Calculated properties

compound, system, method, remark, phonon thermal conductivity at 300 K with defect-induced force-constant changes but no mass difference [W/(m K)]
zinc-blende SiC, "Zn dopant on a C site (Zn(C)), q = +1, S = 3/2, without phonon–carrier scattering, n_def = 1×10²⁰ cm⁻³", HSE06 (partly with r2SCAN force constants) + T-matrix and Boltzmann transport, "the same calculation in r2SCAN missed its lab check on dopants that give free carriers; the defect's scattering is probably a little low; leaves out scattering by the defect's spin or reorientation; may not be converged in the phonon mesh; from a small supercell, whose images affect the defect strongly", 268